DFT results

crystal  symmetry  functional  formation energy per atom [eV atom⁻¹]
Li4Ca2CuN3  Cmmm  HSE06  -0.51
tetragonal Rb2BiCuCl6  #87  HSEsol  -1.42